Calculated properties

## CoAl2Si2 [C2/m]
r²SCAN results
distance between the nearest cobalt and silicon atoms: 2.27 angstrom
distance between the nearest cobalt and aluminum atoms: 2.42 angstrom

## CaV2O6 [P-31m]
r²SCAN results
distance between the nearest vanadium and oxygen atoms: 1.86 angstrom
distance between the nearest calcium and oxygen atoms: 2.37 angstrom